Calculated properties

| formula | symmetry | case | functional | remark | result |
|---|---|---|---|---|---|
| amorphous SiO2 with 4.1 Si-CH3 per nm² | - | etch step (*O)2Si(CH3)2 + HF(g) → (*O)SiF(CH3)2 + *OH (HF breaking the Si-O back bond), at the Si that starts bonded to O at 1.64, O at 1.65, C at 1.84 and C at 1.85 Å, whose 1.65 Å bond breaks, 1.45 nm² cell | HSE06-D3(BJ)//r²SCAN+rVV10 with a CCSD(T) cluster correction | not checked against measurements; may include the release of crowding strain; one patch of a glass that a learned potential made; one site of one small amorphous model | reaction energy from separated reactants to product -0.22 eV |
| wurtzite-type GaN with calcium substituted on 12.5% and titanium on 12.5% of the cation sites | - | stress-free, Ga36Ca6Ti6N48 SQS supercell, one configuration | r²SCAN+rVV10 | not checked against measurements | thickness-mode electromechanical coupling coefficient kt² 4.1 % |
| Pb3 Y1 | Pm-3m | r2SCAN lattice parameters and atomic positions | PBEsol + Boltzmann transport with a constant relaxation time | the same calculation in r2SCAN missed its lab check on Hall coefficients for a constant mean free path | ordinary R_H at 295 K (low-field limit, negative if electron-like) 0.877 ×10⁻¹⁰ m³/C |
| isolated neutral F–Kr diatomic system | - | lowest-energy state found, with respect to the isolated atoms | scalar-relativistic CCSD(T) | not checked against measurements | energy relative to the separated atoms at R = 0.15 Å 10737.1 eV; energy relative to the separated atoms at R = 0.2 Å 6248.9 eV; energy relative to the separated atoms at R = 0.25 Å 4001.3 eV; energy relative to the separated atoms at R = 0.3 Å 2636.2 eV; energy relative to the separated atoms at R = 0.35 Å 1794.0 eV; energy relative to the separated atoms at R = 0.4 Å 1260.4 eV |
| reaction cyclo[C(CH2CH3)CH2CHCHCHCH]* → PhEt* + H* on Mo(111) | - | PhEt: ethylbenzene | harmonic transition-state theory on rev-vdW-DF2 | this method missed its lab check on barriers | lg(k_fwd/s⁻¹) at 200 °C 10.9; lg(k_fwd/s⁻¹) at 300 °C 11.2; lg(k_fwd/s⁻¹) at 400 °C 11.5; log10 k_b (s⁻¹ per site, unit coverages) at 300 °C 5.2 |
| gas-phase ion-pair formation e⁻ + GaCl2(NMe2) → GaCl(NMe2)⁺ + Cl⁻ + e⁻ | - | - | PBE0-D3(BJ)//ωB97X-D3(BJ) | not checked against measurements | thermochemical threshold at 0 K 8.02 eV |
| NbP (niobium monophosphide) | I41md | freestanding 0.49-nm-diameter nanowire oriented along the [100] direction, 4 atoms/cell, cell formula Nb2P2 | r²SCAN | this method missed its lab check on elements' work functions; counted from a Fermi level inside its gap | workfunction ϕ 4.04 eV |
| amorphous gallium-zinc oxide (1:2 Ga:Zn) | - | O atom (neighbours Ga at 1.81 Å (which has 4 O), Zn at 1.86 Å (2 O), Zn at 1.96 Å (4 O); 5.73 Å from the defect) at an O vacancy holding one H (charge 0; as H on metal; the missing O was bonded to 1 Ga and 2 Zn; nearest metals Ga at 1.8 Å, Zn at 1.9 Å, Zn at 2.1 Å, Zn at 3.0 Å and Ga at 3.4 Å) | HSE06 on r²SCAN geometries | a learned potential made the glass; this form is never the stable one in HSE06 | atomic s spin population ρ_s in the PAW sphere 0.005 electrons; p component of the local spin magnetization in the PAW sphere 0.044 electrons |
| c-elemental silicon | - | Au in an interstitial position (Au_i), charge 0, spin 1/2, about Td symmetry, nucleus: Si with 4 Si at 2.34 to 2.35 Å, 4.83 Å from the atom with the most spin, mean of 4 alike | DD-PBE0 on HSE06 geometries | this charge is never the stable one; probably depends on the cell's size | Voronoi atomic spin population ρ 0.036 electrons |
| gas-phase reaction WO2Cl2 → WOCl2 + O | - | - | a collision-limit estimate on r²SCAN-D4//PBE0-D3(BJ) | not checked against measurements; a ground state's spin is unsure | log10 of an upper bound on the high-pressure rate constant in s⁻¹ at 200 °C -59.1; log10 of an upper bound on the high-pressure rate constant in s⁻¹ at 300 °C -45.7; log10 of an upper bound on the high-pressure rate constant in s⁻¹ at 400 °C -36.2 |
| I⁻ formation from gaseous SiH3I by electron-induced ion-pair dissociation, leaving SiH3⁺ | - | - | PBE0-D3(BJ)//ωB97X-D3(BJ) | not checked against measurements | thermochemical threshold at 0 K 8.36 eV |
| bare NiAl (110) substrate | - | N atom (bonded to 2 C and Si, and to Al of the surface; one of 2 alike) of intact adsorbed SiMe2(NMe2)2, surface coverage 1.08 nm⁻² | PBEsol ΔSCF on r²SCAN+rVV10 geometries | not checked against measurements; the hole is probably overscreened in this small cell | E_B(N 1s) + Φ(adsorbate-free surface) − E_B(N 1s, N bonded to 2 C and Si in SiMe2(NMe2)2 gas) 0.95 eV |
| pristine α-Al2O3(0001) | - | ordered monolayer of the thiol C2H6S (R-SH → RS* + H*, R = ethyl, H* on a surface anion), coverage 5.11 molecules nm⁻², 1 per surface cell | BEEF-vdW on rev-vdW-DF2 geometries | this kind of calculation missed its lab check; such changes were mostly too negative | ΔΦ (vacuum level shift, no band bending) 0.65 eV |
| clean (100) surface of TiN | - | reaction MoCl5 → MoCl4* + Cl* at a full inhibitor layer of trimethoxy(phenyl)silane (bound by SiPh(OMe)3 → SiC8H11O2* + CH3O*; 1.1 per nm²), less one molecule per cell,, slab cell with a surface area of 1.78 nm² | r²SCAN+rVV10 | - | reacting Mo–Cl bond distance at the saddle point 3.42 Å; reacting Cl–Ti bond distance at the saddle point 2.52 Å |
| bare (10-10) surface of wurtzite ZnO | - | reaction Zn* + 2 HCl(g) + PMe3(g) → Zn vacancy holding 2 H + ZnCl2(PMe3)(g) at a top Zn atom (originally bonded to 3 O), A = 1.34 nm² per surface cell | r²SCAN+rVV10 | not checked against measurements | ΔE_overall per atom removed -2.29 eV |
| a-InGaZnO (In:Ga:Zn = 1:3:6) | - | Ga atom (bonded to 4 O; 3.86 Å from the defect) at an O vacancy holding two H (charge +2; as one H on metal and a hydroxyl; the missing O was bonded to 1 In, 1 Ga and 1 Zn; nearest metals Ga at 2.1 Å, Zn at 2.5 Å, In at 2.7 Å, Zn at 3.3 Å and Ga at 3.5 Å) | r²SCAN | not checked against measurements; a learned potential made the glass; without the cell's charged background, about 0.2 eV higher per unit of positive charge; with the core hole its sign may differ | Ga 1s XPS binding energy shift (initial-state approximation) referenced to the mean of all Ga sites in the defect-free film 0.47 eV; defect-induced initial-state shift in the Ga 1s binding energy of the same atom -0.04 eV |
| C10H16N2O8 dissolved in water | - | singlet, protonated at amine N ×2 and carboxyl O ×2; ligand, in any protonation state: ethylenediaminetetraacetate | B3LYP-D4/C-PCM with 12 explicit outer waters | - | mean number of solute–H···OH₂ hydrogen bonds to the outer waters 2; average number of solute–outer water hydrogen bonds with the solute as acceptor 7.3 |
| oxidative attack of H2O2 on the In–Sb bond of the In(OH)2(H2O)–SbH2 cluster model of InSb in water | - | explicit solvation by 3 extra waters, 1 molar etchant, oxidation in more than one elementary step | ωB97M-V/SMD//B3LYP-D4 | this method missed its lab check; probably too high, as this functional overestimates saddles with a long O-O bond; the metal has fewer neighbors than in many solids, so may react far more easily than its film; the metal may hold too few waters; ωB97M-V's barriers on metals are below measured ones | free energy of activation ΔG_act (25 °C, max. rise from reactants or any prior minimum) 117.8 kJ/mol; log10 of the reaction rate per bond in 1/s from the Eyring equation at 25 °C with 1 M etchant -7.8 |
| YAG (yttrium aluminum garnet) | Ia-3d | Sn on the Y site (Sn_Y) | r²SCAN | - | Q_Bader(Sn), q = +1 2.53 e; Q_Bader(Sn), q = -1 1.44 e |
| (0001) surface of β-Si3N4 bearing 6.0 NH2 and 6.0 NH per square nanometer | - | band of the N-H stretch of weakly hydrogen-bonded NH bonded to two Si (one mode per cell) at the reacting site after the step N-MoF5* + NH3 → N-MoF4(NH2)* + HF (earlier: MoF6 binds at N-H and loses F as HF; one surface proton had also moved), A_cell = 1.5 nm² | rev-vdW-DF2 | the product may have lower forms | average interatomic distance in the bonds that stretch 1.027 Å |
| cubic strontium titanium oxide | Pm-3m | S on the O site (S_O) | r²SCAN | - | Q_Bader(S), q = +4 1.16 e; Q_Bader(S), q = 0 -1.19 e |
| clean surface of InGaZnO4 in the amorphous phase | - | surface O atom (bonded to Ga, and to Si of the adsorbate; 0.3 Å below the adsorbate-free surface's top heavy atom) beside reacted SiHCl3 (split into Cl2HSi (on O and Zn) and Cl (on Ga)), surface coverage 0.86 nm⁻² | HSE06 ΔSCF on r²SCAN+rVV10 geometries | its lab check passed, but had no case like this; one small patch, and a learned potential made the glass; other products may be lower | binding energy E_b of the oxygen 1s level with respect to the vacuum level of the surface without adsorbates (calibrated to one measured line) 537.37 eV; O 1s chemical shift referenced to the substrate's own O 1s line 1.32 eV |
| the reaction Si2Cl6* → SiCl2SiCl3* + Cl* on Ni-terminated δ-Ni2Si(100) (axes b < a < c) | - | - | optB88-vdW//rev-vdW-DF2 | not checked against measurements; a pose with a barely broken bond is lower | reaction energy with each species adsorbed separately -1.48 eV |
| the aqueous cleavage of the Ga-O bond of Ga(OH)2(H2O)-OSn(OH)3 (a cluster model of an oxide of In, Ga, Zn or Sn, such as IGZO or ITO) by oxalic acid | - | 3 further explicit waters, etchant at 1 mol/L, a path on which the metal first binds the new group | ωB97M-V/SMD//B3LYP-D4 | this method missed its lab check; the change with temperature is unreliable; the metal has fewer neighbors than in many solids, so may react far more easily than its film; the metal may hold too few waters; ωB97M-V's barriers on metals are below measured ones; forms with a further bridge, which can be much lower, were left out | free energy of activation ΔG_act (80 °C, max. rise from reactants or any prior minimum) 61.9 kJ/mol; log10 of the reaction rate per bond in 1/s from the Eyring equation at 80 °C with 1 M etchant 3.7 |
| gas-phase reaction [ZnCl(SH)]2 → 2 ZnCl(SH) | - | - | a collision-limit estimate on ωB97M(2)//PBE0-D3(BJ) | not checked against measurements | log10 of an upper bound on the high-pressure rate constant in s⁻¹ at 200 °C 7.8; log10 of an upper bound on the high-pressure rate constant in s⁻¹ at 300 °C 9.7; log10 of an upper bound on the high-pressure rate constant in s⁻¹ at 400 °C 11.0 |
| a-InGaZnO (In:Ga:Zn = 1:2:1) | - | Ga atom (bonded to 4 O; 3.70 Å from the defect) at interstitial H (charge -1; as a hydroxyl; nearest metals Ga at 2.4 Å, Zn at 2.5 Å, Zn at 2.5 Å, In at 2.6 Å and Ga at 2.8 Å) | HSE06 on r²SCAN geometries | such values missed their lab check; a learned potential made the glass; metals trap two of the electrons, and in HSE06 such forms are almost never as stable as charge +1 | ⁷¹Ga C_Q -16.5 MHz |
| Al(Me-amd)Cl2 on RhAl(110) terminated by both Al and Rh | - | Me-amd: N,N'-dimethylacetamidinate | rev-vdW-DF2 | - | d_min(Al–Rh), adsorbate Al to surface Rh 2.43 Å; shortest Al-Al bond length at the adsorbate/surface interface 2.89 Å; d_min(N–Rh), adsorbate N to surface Rh 2.35 Å; d_min(N–Al), adsorbate N to surface Al 1.99 Å; d_min(Cl–Al), adsorbate Cl to surface Al 2.58 Å; Al–N bond length in the adsorbate 2.03 Å |
| gas-phase dissociative electron attachment e⁻ + ZnEt(OSiMe3) → ZnEt⁻ + OSiMe3 | - | - | r²SCAN-D4//ωB97X-D3(BJ) | not checked against measurements | thermochemical threshold at 0 K 3.68 eV |
| a single Co adatom on Ru(0001) under 1.5% of biaxial tension | - | - | transition-state theory on r²SCAN+rVV10 | not checked against measurements | jump rate per path along the easiest diffusion direction at 25 °C 3.3e+08 s⁻¹; jump rate per path along the easiest diffusion direction at 100 °C 2.1e+09 s⁻¹; jump rate per path along the easiest diffusion direction at 250 °C 1.7e+10 s⁻¹; jump rate per path along the easiest diffusion direction at 400 °C 5.4e+10 s⁻¹ |
| gaseous PCl2(SH) | - | name: dichloro(sulfanyl)phosphine | ωB97M-V//ωB97X-D3(BJ) | - | S 3p component of the MO emptied upon vertical ionization 34 %; Cl 3p component of the MO emptied upon vertical ionization 27 %; P 3p component of the MO emptied upon vertical ionization 24 %; P 3s component of the MO emptied upon vertical ionization 13 %; RMS radius of the orbital vacated by vertical ionization 2.0 Å |
| gaseous AsH2(OSiMe3) | - | name: (trimethylsiloxy)arsine | ωB97X-D3(BJ) | - | As–H interatomic distance (central atom to ligand) 1.531 Å; As–O distance 1.777 Å; angle H-As-H 91 degrees; θ_min(H–As–O) 98 degrees; maximum H-As-O angle 99 degrees |
| gaseous In(CH3)2I | - | - | ωB97X-D3(BJ) | - | total dipole moment 3.48 D |